DFT results

At the B3LYP-D4/C-PCM with 12 explicit outer waters level, the [Ce(C6H4NO2)(H2O)7]²⁺ complex in water (capped square antiprismatic, doublet, ligand bound by 1 carboxyl O and 1 ring N; ligand, in any protonation state: picolinate) shows a ⟨r(Ce–O_carboxyl)⟩ of 2.510 Å, a mean cerium–ring nitrogen bond length of 2.730 Å, a mean Ce–O(aqua) distance of 2.612 Å, a H-bond count with outer waters (solute as donor) of 14 and a number of H-bonds accepted by the solute from the outer waters of 5.